First-principles data

Within r²SCAN+rVV10, a shorted MIM structure with ruthenium-terminated RuAl(001) plates and a (001)-oriented P4mm PbTiO₃ insulator (17 cation planes with PbO outermost, RuAl (structure type CsCl) strained to the film's in-plane cell, sharp-interface monodomain model, planes indexed across the film from the tail to the head of P) (remark: not checked against measurements; the electrode is strained by up to 8.0%) is found to have a mean QTAIM charge of the cations in cation plane 7 of 1.42 e, a mean QTAIM charge of the cations in cation plane 8 of 2.28 e, a mean QTAIM charge of the cations in cation plane 9 of 1.42 e, a mean QTAIM charge of the cations in cation plane 10 of 2.28 e, a mean QTAIM charge of the cations in cation plane 11 of 1.42 e and a mean QTAIM charge of the cations in cation plane 12 of 2.28 e. Within rev-vdW-DF2, the reaction Ti(N(CH3)2)2Cl2* + SiCl3* → Ti(N(CH3)2)2Cl* + SiCl4* on Si-terminated C54-TiSi2(111) (remark: this method puts whole depositions too far uphill) is found to have a reaction energy E_rxn, non-interacting separate adsorbates of 1.21 eV. Within rev-vdW-DF2, the reaction Pt(MeCp)(CH3)* → Pt(CH3)* + (MeCp)* on Pt(111) (remark: this method missed its lab check) is found to have an activation barrier relative to the adsorbed reactant of 0.50 eV. a neutral C atom interacting with a neutral As atom in vacuum (spin-polarized (unrestricted), lowest state found) was studied in scalar-relativistic r²SCAN, where its number of unpaired electrons (n_α − n_β) at r = 0.4 Å equals 1, its number of unpaired electrons (n_α − n_β) at r = 0.45 Å equals 1, its number of unpaired electrons (n_α − n_β) at r = 0.5 Å equals 1, its number of unpaired electrons (n_α − n_β) at r = 0.6 Å equals 1, its number of unpaired electrons (n_α − n_β) at r = 0.7 Å equals 1 and its number of unpaired electrons (n_α − n_β) at r = 0.8 Å equals 1.